Computed values

Compound & Space group & Case & Functional & Remark & Result \\
\hline
spinel V$_{3}$O$_{4}$ & - & in the Fe$_{3}$O$_{4}$ lattice & PBE & - & ⟨d$_{NN}$⟩ 1.947 angstrom; average distance from the V site to its first coordination shell 2.015 angstrom \\
AsSbSe$_{3}$ & - & two-dimensional crystal & PBEsol & - & ⟨d$_{NN}$⟩ 2.717 angstrom; z$_{max}$ − z$_{min}$ of the atomic positions 6.629 angstrom; lattice parameter along the a axis 3.862 angstrom; avg. NN distance at the As site (6 neighbors) 2.717 angstrom \\
SrPbTi2O6 & Amm2 & -3% biaxial strain in the (001) plane, other dimensions held & PBEsol & - & ⟨d$_{NN}$⟩ 2.000 angstrom; minimum first-shell distance around Pb 2.507 angstrom; first-shell Pb bond distance (max.) 2.518 angstrom \\
Al$_{2}$NCl & - & two-dimensional crystal & PBE & - & ⟨d$_{NN}$⟩ 1.948 angstrom; z$_{max}$ − z$_{min}$ of the atomic positions 5.769 angstrom; lattice parameter along the a axis 3.203 angstrom; unit-cell edge length b 9.432 angstrom; average distance from the Al site to its first coordination shell 1.828 angstrom \\
Sr2HfPbO6 & P4/mmm & on the lattice of Sr2TiPbO6 & PBE & - & ⟨d$_{NN}$⟩ 2.212 angstrom; avg. NN distance at the Hf site (6 neighbors) 2.044 angstrom \\
CuPt & P$\bar{6}$m2 & in the NiPt lattice & PBEsol & - & ⟨d$_{NN}$⟩ 2.603 angstrom; avg. NN distance at the Cu site (12 neighbors) 2.644 angstrom \\
Co$_{2}$Ag$_{3}$Cu & P2/m & +0.75% shear deformation between [100] and [010] & PBEsol & - & ⟨d$_{NN}$⟩ 2.563 angstrom; minimum first-shell distance around Ag 2.623 angstrom; first-shell Ag bond distance (max.) 2.833 angstrom \\
MnPS$_{3}$ & C2/m & +1.5% strain along [010], no Poisson relaxation & rev-vdW-DF2 & - & ⟨d$_{NN}$⟩ 2.153 angstrom; minimum first-shell distance around P 2.045 angstrom; first-shell P bond distance (max.) 2.208 angstrom \\
MoCr$_{3}$O$_{8}$ & P2/m & -2.4% strain along [001], no Poisson relaxation & PBEsol & - & ⟨d$_{NN}$⟩ 1.874 angstrom; minimum first-shell distance around Mo 1.888 angstrom; first-shell Mo bond distance (max.) 1.990 angstrom \\
Sc$_{3}$CoB$_{2}$C$_{2}$ & Imm2 & (010)-plane biaxial strain: +1%, cell clamped out of plane & PBEsol & - & ⟨d$_{NN}$⟩ 1.921 angstrom; minimum first-shell distance around Co 2.065 angstrom; first-shell Co bond distance (max.) 2.083 angstrom \\
CrN & I4/mmm & +2.4% shear deformation between [100] and [001] & PBEsol & - & ⟨d$_{NN}$⟩ 2.031 angstrom; minimum first-shell distance around N 2.031 angstrom; first-shell N bond distance (max.) 2.039 angstrom \\
Li4OI2 & - & sheet, +0.75% biaxial strain in its plane & PBEsol & - & ⟨d$_{NN}$⟩ 2.198 angstrom; z$_{max}$ − z$_{min}$ of the atomic positions 4.708 angstrom; minimum first-shell distance around Li 1.845 angstrom; first-shell Li bond distance (max.) 2.022 angstrom \\
AgTlI$_{2}$ & P4/mmm & in the KTlI$_{2}$ lattice & PBE & - & ⟨d$_{NN}$⟩ 3.686 angstrom; avg. NN distance at the Ag site (8 neighbors) 3.633 angstrom \\
ordered Zr$_{0.5}$Hf$_{0.5}$Si & Pmmm & in the ZrTiSi$_{2}$ lattice & PBE & - & ⟨d$_{NN}$⟩ 2.705 angstrom; avg. NN distance at the Hf site (12 neighbors) 2.869 angstrom \\
Au$_{2}$Te$_{2}$Se & - & two-dimensional crystal, in the Bi$_{2}$Te$_{2}$Se lattice & PBEsol & - & ⟨d$_{NN}$⟩ 2.754 angstrom; z$_{max}$ − z$_{min}$ of the atomic positions 5.289 angstrom; avg. NN distance at the Au site (6 neighbors) 2.797 angstrom \\
Hf$_{2}$NbCN$_{2}$ & I4mm & in the Hf$_{2}$ZrCN$_{2}$ lattice & PBEsol & - & ⟨d$_{NN}$⟩ 2.243 angstrom; avg. NN distance at the Nb site (6 neighbors) 2.276 angstrom \\
ordered SrBr$_{1.5}$I$_{0.5}$ & P$\bar{6}$m2 & (10$\bar{1}$0)-plane biaxial strain: +2.25%, cell clamped out of plane & LDA & - & ⟨d$_{NN}$⟩ 2.988 angstrom; minimum first-shell distance around Br 2.925 angstrom; first-shell Br bond distance (max.) 3.004 angstrom \\
Sr$_{2}$PbSnF$_{8}$ & P4mm & in the Ba$_{2}$PbSnF$_{8}$ lattice & PBE+D3(BJ) & - & ⟨d$_{NN}$⟩ 2.325 angstrom; average distance from the Sr site to its first coordination shell 2.791 angstrom \\
Ni$_{3}$Sn$_{4}$ & C2/m & +1% strain along [010], no Poisson relaxation & PBE & - & ⟨d$_{NN}$⟩ 2.619 angstrom; minimum first-shell distance around Ni 2.560 angstrom; first-shell Ni bond distance (max.) 2.784 angstrom \\
SnWO5 & I4mm & - & LDA & doubtful & ⟨d$_{NN}$⟩ 1.851 angstrom; lattice parameter along the a axis 5.269 angstrom; lattice constant c 9.255 angstrom \\
rock-salt VN & Fm$\bar{3}$m & in the VC lattice & PBE & - & ⟨d$_{NN}$⟩ 2.077 angstrom; avg. NN distance at the N site (6 neighbors) 2.077 angstrom \\
Ba2FeNbO6 & Amm2 & +1.6% biaxial strain in the (001) plane, other dimensions held & PBE & - & ⟨d$_{NN}$⟩ 2.147 angstrom; minimum first-shell distance around Nb 1.939 angstrom; first-shell Nb bond distance (max.) 2.134 angstrom \\
In2ClI & Amm2 & +3.6% biaxial strain in the (001) plane, other dimensions held & rVV10 & - & ⟨d$_{NN}$⟩ 3.041 angstrom; minimum first-shell distance around In 2.829 angstrom; first-shell In bond distance (max.) 3.829 angstrom \\
ordered TiSi$_{0.5}$Ge$_{1.5}$ & C222 & (001)-plane biaxial strain: +2%, cell clamped out of plane & PBEsol & - & ⟨d$_{NN}$⟩ 2.590 angstrom; minimum first-shell distance around Ge 2.580 angstrom; first-shell Ge bond distance (max.) 3.336 angstrom \\